First-principles data

crystal & space group & method & K$_{0}$ [GPa] & measured \\
\hline
LaHf$_{2}$CoIr & Cmcm & MACE-MPA-0 (machine-learned potential) & 94 & - \\
V$_{10}$NiPt & P$\bar{1}$ & DFT-PBEsol & 217 & - \\
W$_{3}$Mo$_{3}$SnGe & R3 & DFT-PBEsol & 257 & - \\
In$_{2}$GaSb$_{3}$ & Imm2 & DFT-PBEsol & 45 & - \\
Ti$_{3}$VC$_{2}$Ga$_{2}$ & P3m1 & DFT-PBEsol & 158 & - \\
Ca2CdSeO6 & R-3 & PET-OMat-S (machine-learned potential) & 112 & - \\
SrMg$_{7}$O$_{8}$ & P3m1 & DFT-PBEsol & 107 & - \\
NiAs-type aluminum arsenide & - & DFT-PBEsol & 90 & bulk modulus 73 GPa (NiAs type, high-pressure phase, extrapolated to zero pressure, EDXD) \\